{"formula": "m-HfO2", "case": "copper–sulfur complex (Cu(i)–S(O))", "xc": "HSE06", "remark": "S_O–Cu_i(+6) may not be converged; a level of S_O–Cu_i may be missing", "metastable (6+/5+) thermodynamic transition level above the valence band edge [eV]": 1.20, "metastable (6+/5+) thermodynamic transition level below the conduction band edge [eV]": 4.49}